We ran G₀W₀@r2SCAN on Ba2BiCdO6 (space group R-3, no. 148) and found that its narrowing of the bands at the Fermi level by G0W0 from r2SCAN is -1 %, its occupied bandwidth by G0W0 from r2SCAN is 5.17 eV and its quasiparticle weight Z at the Fermi level by G0W0 from r2SCAN is 0.53. We ran G₀W₀@r2SCAN on InF2 (space group Fm-3m, no. 225) and found that its narrowing of the bands at the Fermi level by G0W0 from r2SCAN is 2 %, its occupied bandwidth by G0W0 from r2SCAN is 3.75 eV and its quasiparticle weight Z at the Fermi level by G0W0 from r2SCAN is 0.56. We ran G₀W₀@r2SCAN on SbOF2 (space group C2/c, no. 15) and found that its narrowing of the bands at the Fermi level by G0W0 from r2SCAN is -7 %, its occupied bandwidth by G0W0 from r2SCAN is 2.70 eV and its quasiparticle weight Z at the Fermi level by G0W0 from r2SCAN is 0.65. When Ge3AsO8 (space group Immm, no. 71) is calculated with G₀W₀@r2SCAN, the narrowing of the bands at the Fermi level by G0W0 from r2SCAN is -4 %, the occupied bandwidth by G0W0 from r2SCAN is 2.39 eV and the quasiparticle weight Z at the Fermi level by G0W0 from r2SCAN is 0.58. When Na3In5F12 (space group Im-3, no. 204) is calculated with G₀W₀@r2SCAN, the narrowing of the bands at the Fermi level by G0W0 from r2SCAN is -2 %, the occupied bandwidth by G0W0 from r2SCAN is 1.70 eV and the quasiparticle weight Z at the Fermi level by G0W0 from r2SCAN is 0.59. We ran G₀W₀@r2SCAN on KBa3Hf2Nb2O12 (space group P-4m2) and found that its narrowing of the bands at the Fermi level by G0W0 from r2SCAN is 5 %, its occupied bandwidth by G0W0 from r2SCAN is 0.34 eV and its quasiparticle weight Z at the Fermi level by G0W0 from r2SCAN is 0.57. We ran G₀W₀@r2SCAN on Ba2HgTaO6 (space group Fm-3m) and found that its narrowing of the bands at the Fermi level by G0W0 from r2SCAN is -10 %, its occupied bandwidth by G0W0 from r2SCAN is 4.61 eV and its quasiparticle weight Z at the Fermi level by G0W0 from r2SCAN is 0.59. We ran G₀W₀@r2SCAN on Sr2AlSiO6 (space group Fm-3m, no. 225) and found that its narrowing of the bands at the Fermi level by G0W0 from r2SCAN is 12 %, its occupied bandwidth by G0W0 from r2SCAN is 10.15 eV and its quasiparticle weight Z at the Fermi level by G0W0 from r2SCAN is 0.49. When Tl2TaNb2S6 (space group R32) is calculated with G₀W₀@r2SCAN, the narrowing of the bands at the Fermi level by G0W0 from r2SCAN is -3 %, the occupied bandwidth by G0W0 from r2SCAN is 8.66 eV and the quasiparticle weight Z at the Fermi level by G0W0 from r2SCAN is 0.64. When Ba2BiHgO6 (space group Fm-3m, no. 225) is calculated with G₀W₀@r2SCAN, the narrowing of the bands at the Fermi level by G0W0 from r2SCAN is -17 %, the occupied bandwidth by G0W0 from r2SCAN is 7.08 eV and the quasiparticle weight Z at the Fermi level by G0W0 from r2SCAN is 0.62. We ran G₀W₀@r2SCAN on Sr2MgSnO6 (space group Fm-3m, no. 225) and found that its narrowing of the bands at the Fermi level by G0W0 from r2SCAN is 12 %, its occupied bandwidth by G0W0 from r2SCAN is 5.38 eV and its quasiparticle weight Z at the Fermi level by G0W0 from r2SCAN is 0.47. When Ba2CdTaO6 (space group Fm-3m, no. 225) is calculated with G₀W₀@r2SCAN, the narrowing of the bands at the Fermi level by G0W0 from r2SCAN is 0.00 %, the occupied bandwidth by G0W0 from r2SCAN is 5.23 eV and the quasiparticle weight Z at the Fermi level by G0W0 from r2SCAN is 0.53.